Computed values

- Hg2Au2Ba3As4 (P-3m1): revPBE0 calculated energy band gap 0.81 eV
- ZrY3 (Pm-3m): MACE-MPA-0 (machine-learned potential) V/N 29.6 Å3/atom
- GaRe3 (Fm-3m): DFT-PBEsol calculated energy band gap 0.00 eV
- InPdSr (C2/m): PET-OMat-S (machine-learned potential) bulk elastic modulus 41 GPa